{"formula": "MgGeSi2O6", "sg": "R3", "case": "sheet, 1 layer", "xc": "DFT (LDA)", "computed band gap [eV]": 3.66}
{"formula": "wurtzite GaP (10-10)", "sg": "P63mc, #186", "case": "10.1 Å film", "experiment": "GaP (cubic, F-43m): electron affinity 4 eV", "xc": "PBE+D3(BJ)", "electron affinity [eV]": 3.79}